DFT (r2SCAN) predicts that a Ga atom (bonded to 5 O; 2.67 Å from the defect) at interstitial H (charge +1; as a hydroxyl; nearest metals Ga at 2.4 Å, Ga at 2.4 Å, Ga at 2.6 Å, Ga at 2.7 Å and Ga at 3.4 Å) in amorphous Ga2O3 (remark: such values missed their lab check; a learned potential made the glass) has a gallium-71 quadrupolar coupling C_Q of -13.5 MHz and a quadrupolar asymmetry of 0.51. r²SCAN molecular dynamics gives the recoil ejection of HfF from the surface of fluorinated m-HfO2 (001) slab, 7.6 bridging F/nm², then 0.9/nm² O each exchanged for 2 F (HfF kicked collectively along the outward normal, 3 Hf–O + 3 Hf–F bonds to the surface, Hf depth 1.70 Å below the top atom, cell area 1.06 nm², 0 K) (remark: not checked against measurements; may be off, as the trajectory didn't conserve energy well; it passes close to another atom; the threshold for a recoil of one of its atoms alone could be quite different) a recoil energy threshold for removal of Hf as HfF4 of 15.8 eV.